[DFT-HSE06] interstitial O near the interface of SiO2 on Si(001), 0.4 Å into the Si from interface 1, bonded to 2 Si at charge +2, bonded to 2 Si at charge -2, Fermi level at the VBM of Si, against O2 molecules (remark: one site in one model; includes a wider rearrangement of the stack; its rebonding leaves an atom further out short of a bond; not checked against measurements): ΔE_f, charge state -1 = -0.41 eV, ΔE_f, charge state -2 = 0.88 eV
[RPBE//rev-vdW-DF2] Ni(CH3CH(CH2)CH3)(tmeda)Cl adsorbed on Al-terminated NiAl(100), tmeda: tetramethylethylenediamine (remark: the same calculation in rev-vdW-DF2 missed its lab check; some starts fell apart, so it may be short-lived): formation energy referenced to solid Ni and gas-phase CH4, NH3, HCl and H2 = 10.67 eV
[HISS] substitutional aluminum (Al_In) near the interface in an amorphous Al2O3-on-In3GaZn2O8 stack, both layers amorphous, 0.1 Å into the amorphous Al2O3 from interface 1, at a site bonded to 5 O, Fermi level at the VBM of amorphous In3GaZn2O8, against fcc Al and tetragonal In (remark: one site in one model; a hybrid's energy for a metal is a doubtful reference; not checked against measurements): ΔE_f, charge state +2 = -6.65 eV, ΔE_f, charge state +1 = -4.83 eV, ΔE_f, charge state 0 = -3.63 eV
[r2SCAN+rVV10//rev-vdW-DF2] Hf(N(CH3)2)2Cp adsorbed on Hf/N-terminated HfN(100) (remark: the same calculation in rev-vdW-DF2 missed its lab check): E_f (vs. Hf(s), CH4(g), NH3(g), H2(g)) = 5.76 eV
[r2SCAN+rVV10//rev-vdW-DF2] CNH adsorbed on Al/Ru-terminated RuAl(110) (remark: the same calculation in rev-vdW-DF2 missed its lab check; the slab's lower magnetic state isn't used): ΔE_form with CH4, NH3 and H2 gases as the energy reference = 1.41 eV
[DFT-r2SCAN] near-interface oxygen vacancy in the a-Al2O3/ZnO(11-20) stack, 0.6 Å into the ZnO from interface 2, at a site bonded to 1 Al + 3 Zn, Fermi level at the VBM of ZnO, against O2 molecules (remark: one site in one model; not checked against measurements): ΔE_f, charge state +2 = 1.35 eV, ΔE_f, charge state +1 = 3.06 eV, ΔE_f, charge state 0 = 4.37 eV
[DFT-r2SCAN] missing nitrogen atom near the interface of Al0.5Ga0.5N coherently grown on GaN(0001), 1.5 Å into the Al0.5Ga0.5N from interface 2, the N face, (000-1), of GaN against Al0.5Ga0.5N, at a site bonded to 2 Al + 2 Ga, Fermi level at the VBM of GaN, against N2 molecules (remark: one site in one model; not checked against measurements): ΔE_f, charge state +3 = 2.95 eV, ΔE_f, charge state +2 = 2.83 eV, ΔE_f, charge state +1 = 2.69 eV, ΔE_f, charge state 0 = 5.23 eV, ΔE_f, charge state -1 = 8.12 eV
[DFT-HSE06] interstitial F near the interface of amorphous Al2O3 on amorphous InGaZn4O7, 0.9 Å into the amorphous Al2O3 from interface 1, bonded to 1 Al + 1 Ga + 1 Zn at charge -1, Fermi level at the VBM of amorphous InGaZn4O7, against F2 molecules (remark: one site in one model; not converged with the cell's size; not checked against measurements): ΔE_f, charge state -1 = -0.29 eV
[optB88-vdW//rev-vdW-DF2] atomic N adsorbed on Mo(110) precovered with 10.7 CO per nm², 1.12 nm² cell (remark: the same calculation in rev-vdW-DF2 missed its lab check on clean surfaces): ΔE_form (ref. NH3(g) and H2(g)) = -0.03 eV, weakening of adsorption relative to the clean surface (positive if weaker) = 0.98 eV
[DFT-HSE06] indium vacancy near the interface between Al2O3 and As-terminated In0.5Ga0.5As(001), 8.4 Å into the In0.5Ga0.5As from interface 2, the lower As-terminated (001) face of In0.5Ga0.5As against Al2O3, at a site bonded to 4 As, Fermi level at the VBM of In0.5Ga0.5As, against tetragonal In (remark: one site in one model; a hybrid's energy for a metal is a doubtful reference; not checked against measurements): ΔE_f, charge state -2 = 4.12 eV, ΔE_f, charge state -3 = 4.71 eV
[optB88-vdW//rev-vdW-DF2] NiCp adsorbed on Al-terminated Ni2Al3(10-11) (remark: the same calculation in rev-vdW-DF2 missed its lab check): energy of formation from Ni(s), CH4(g) and H2(g) = 3.50 eV
[optB88-vdW//rev-vdW-DF2] CF2C(O)CC(CF3)O adsorbed on the Rh(100) surface (remark: the same calculation in rev-vdW-DF2 missed its lab check): ΔE_form (ref. H2O(g), CH4(g), HF(g), H2(g)) = 8.05 eV
[DFT-r2SCAN] Ge-site vacancy close to the SiO2/Si0.25Ge0.75(001) interface with relaxed Si0.25Ge0.75, d = 2.1 Å into Si0.25Ge0.75, interface 2, 2 Ge + 2 Si neighbours bonded to the site, E_F at VBM of Si0.25Ge0.75, Ge reference (remark: one site in one model; the carrier is trapped on other atoms nearby; not converged with the cell's size; not checked against measurements): ΔE_f, charge state -1 = 2.59 eV, ΔE_f, charge state -2 = 2.93 eV
[DFT-HSE06] an O vacancy near the interface of Hf0.5Zr0.5O2/SiO2 on Si(001), 0.1 Å into the amorphous SiO2 from interface 2, the first interface of SiO2 with Hf0.5Zr0.5O2, at a site bonded to 1 Hf + 1 Si + 1 Zr, Fermi level at the VBM of Si, against O2 molecules (remark: one site in one model; not converged with the cell's size; not checked against measurements): ΔE_f, charge state +2 = 4.20 eV
[DFT-r2SCAN] H atom in an interstitial position near the boundary between orthorhombic HfO2(100) and amorphous SiO2, 2.8 Å into the amorphous SiO2 from interface 2, bonded to 1 O at charge +1, bonded to 1 Hf + 1 Si at charge -1, Fermi level at the VBM of orthorhombic HfO2, against H2 molecules (remark: one site in one model; not checked against measurements): ΔE_f, charge state 0 = 2.20 eV
[DFT-HSE06] interstitial O2 molecule in amorphous In-Ga-Zn oxide (In:Ga:Zn = 4:2:3), at a site beside a void where it rests at charge 0 as a triplet O2 molecule, with O bonded to Zn at 2.32 Å, Zn at 2.37 Å, and O bonded to Zn at 2.23 Å, Fermi level at the conduction band minimum, against O2 gas (remark: a learned potential made the glass; not checked against measurements, and a related check on crystals missed; without dispersion; one site in one model; includes a lasting rearrangement of the glass): ΔE_f (charge -1) = 0.73 eV
[DFT-r2SCAN] interstitial H near the interface of amorphous La2O3 on amorphous SiO2, 1.6 Å into the amorphous La2O3 from interface 1, bonded to 1 La + 1 O at charge +1, bonded to 3 La at charge -1, Fermi level at the VBM of amorphous La2O3, against H2 molecules (remark: one site in one model; its depth differs with its charge; not checked against measurements): ΔE_f, charge state +1 = -2.16 eV
[rev-vdW-DF2] CCHCH2CHCCHCHC adsorbed on the Pt(111) surface (remark: this method missed its lab check): ΔE_form (ref. CH4(g) and H2(g)) = 7.75 eV
[DFT-r2SCAN] oxygen vacancy near the HfO2/GaN(0001) interface, 4.7 Å inside the a-HfO2 layer, measured from interface 2 with the N-face (000-1) of GaN, site bonded to 3 Hf atoms, with the Fermi level at the GaN VBM and the O2 molecule as the chemical-potential reference (remark: one site in one model; not checked against measurements): ΔE_f, charge state +1 = 3.88 eV, ΔE_f, charge state 0 = 6.55 eV
[DFT-HSE06] substitutional nitrogen (N_O) near the interface in an amorphous HfO2-on-InGa3Zn2O8 stack, both layers amorphous, 0.6 Å into the amorphous InGa3Zn2O8 from interface 1, at a site bonded to 1 Ga + 1 Hf + 1 Zn, Fermi level at the VBM of amorphous InGa3Zn2O8, against N2 molecules and O2 molecules (remark: one site in one model; includes a wider rearrangement of the stack; not converged with the cell's size; an unsure charge correction; not checked against measurements): ΔE_f, charge state +5 = -8.33 eV
[optB88-vdW//rev-vdW-DF2] Al(CH3O)Cl at Al-terminated ZrAl3(110) (D0₂₃ phase) (remark: the same calculation in rev-vdW-DF2 missed its lab check): formation energy referenced to solid Al and gas-phase CH4, H2O, HCl and H2 = -2.72 eV
[HISS] oxygen vacancy near the interface between Al2O3 and In-terminated InP(001), 3.3 Å into the amorphous Al2O3 from interface 2, the lower cation-terminated (001) face of InP against Al2O3, at a site bonded to 3 Al, Fermi level at the VBM of InP, against O2 molecules (remark: one site in one model; a nearby site is lower; a lower state of another sort isn't counted; includes a wider rearrangement of the stack; a lower structure may be missing; not checked against measurements): ΔE_f, charge state +2 = 3.31 eV
[r2SCAN+rVV10//rev-vdW-DF2] adsorbed NH2NH on Ru(0001) bearing 2.0 preadsorbed trimethylenemethane (tmm) units per nm², 1.02 nm² cell, tmm: trimethylenemethane (remark: the same calculation in rev-vdW-DF2 missed its lab check on clean surfaces): ΔE_form (ref. NH3(g) and H2(g)) = 0.29 eV, weakening of adsorption relative to the clean surface (positive if weaker) = 0.24 eV
[HISS] interstitial H near the interface of HfO2/SiO2 on Si(001), 2.8 Å into the amorphous SiO2 from interface 3, the second interface of SiO2 with HfO2, bonded to 1 O at charge +1, bonded to 1 Si at charge -1, Fermi level at the VBM of Si, against H2 molecules (remark: one site in one model; not checked against measurements): ΔE_f, charge state +1 = -0.28 eV